Simulation summary

At the rev-vdW-DF2 level, *SiHCl2 → *SiCl2 + *H over Rh(100) (remark: this method missed its lab check; the saddle is mainly another motion than the bond's breaking) shows an activation barrier relative to the adsorbed reactant of 0.13 eV.

According to rev-vdW-DF2, adsorbed HCOOH → adsorbed COOH + adsorbed H on Ru(0001) bearing 1.3 adsorbed chd per nm² (1.59 nm² cell, chd: 1,3-cyclohexadiene) (remark: this method missed its lab check on clean surfaces' barriers; the search may have missed a lower arrangement of the layer) has an activation barrier relative to the adsorbed reactant of 0.16 eV and a reverse E_a relative to isolated adsorbed products of 0.98 eV.

At the r²SCAN+rVV10//rev-vdW-DF2 level, Al(CH3)2Cl* → Al(CH3)Cl* + CH3* over NiAl(110) terminated by Al and Ni, Cl precoverage 7.5 nm⁻² (A = 0.94 nm²) (remark: the same calculation in rev-vdW-DF2 missed its lab check on clean surfaces' barriers; the layer rearranges into a higher form than its reference, and a lower one may exist; an adsorbed state may be short-lived; only an estimate, as no saddle converged) shows an activation barrier relative to the adsorbed reactant of 0.69 eV.

At the optB88-vdW//rev-vdW-DF2 level, scission of surface-bound Ir(CH2CHCH2)3 into surface-bound Ir(CH2CHCH2)2 and CH2CHCH2 on Ir(111) predosed with O to 5.0 atoms/nm² (A = 1.61 nm²) (remark: the same calculation in rev-vdW-DF2 missed its lab check on clean surfaces' barriers; DFT didn't follow the whole path) shows an activation barrier relative to the adsorbed reactant of 0.20 eV.

At the optB88-vdW//rev-vdW-DF2 level, scission of surface-bound Mo(C6H6)2 into surface-bound Mo(C6H6) and C6H6 on Mo(110) predosed with O to 11.4 atoms/nm² (A = 1.75 nm²) (remark: the same calculation in rev-vdW-DF2 missed its lab check on clean surfaces' barriers; includes a transfer of charge that depends on the cell, and is probably overstated; the layer has a lower arrangement that the search missed; the path may rise further; only an estimate, as no saddle converged) shows an activation barrier relative to the adsorbed reactant of 0.60 eV.

According to RPBE//rev-vdW-DF2, the reaction Co(EtCp)2* → Co(cyclo[C(CHCH3)CHCHCHCH])(EtCp)* + H* on Si-terminated CoSi2(111) precovered with 2.0 (EtCp) per nm² (A = 1.49 nm²) (remark: the layer rearranges into a higher form than its reference, and a lower one may exist; the search may have missed a lower arrangement of the layer; the reactant is unbound in this method, so this means little) has an activation barrier relative to the adsorbed reactant of 2.52 eV.

According to RPBE//rev-vdW-DF2, the reaction AlCpCl* → AlCl* + (Cp)* on Al/Cu-terminated θ-CuAl2(101) has an activation barrier relative to the adsorbed reactant of 0.40 eV.

According to rev-vdW-DF2, the AlClI3* → AlClI2* + I* step on the (001) face of Al/Cu-terminated η2-CuAl, indexed with b < c < a (remark: this method missed its lab check) has an activation barrier relative to the adsorbed reactant of 0.01 eV.

At the RPBE//rev-vdW-DF2 level, the reaction Hf(HN(CH3)2)(N(CH3)2)Cp(NH)* → Hf(N(CH3)2)Cp(NH)* + HN(CH3)2* on Hf/N-terminated HfN(100) (remark: the top lies below the separated reactants or products) shows an activation barrier relative to the adsorbed reactant of -0.09 eV.

According to rev-vdW-DF2, the reaction CH2C(C)CH2* → CH2C(C)CH* + H* on Al-terminated D023-ZrAl3(110) (remark: this method missed its lab check) has an activation barrier relative to the adsorbed reactant of 1.31 eV.

At the RPBE//rev-vdW-DF2 level, the reaction Si2Cl6* → 2 SiCl3* on Si-terminated tetragonal MoSi2(112) precovered with 3.2 N(CH3)2 per nm² (A = 1.24 nm²) (remark: DFT didn't follow the whole path; further bonds break past the saddle; the reactant is unbound in this method, so this means little) shows an activation barrier relative to the adsorbed reactant of 3.87 eV.

According to r²SCAN+rVV10//rev-vdW-DF2, AlH(CH3)2F* → AlH(CH3)2* + F* on Al/Ru-terminated RuAl(110) (remark: the same calculation in rev-vdW-DF2 missed its lab check; the barrier may be too low, as DFT didn't follow the whole path; the slab's lower magnetic state isn't used) has an activation barrier relative to the adsorbed reactant of 0.78 eV.